We ran r²SCAN on Y2MgRuC (P4/mmm) and found that its incompressibility is 105 GPa.
When CaLaNi4In2 (Pmm2) is calculated with r²SCAN, the incompressibility is 77 GPa.
When ScAg2Si2 (I4/mmm) is calculated with r²SCAN, the incompressibility is 110 GPa.
We ran r2SCAN+U on NaFe2F6 (P4_2nm) and found that its incompressibility is 80 GPa.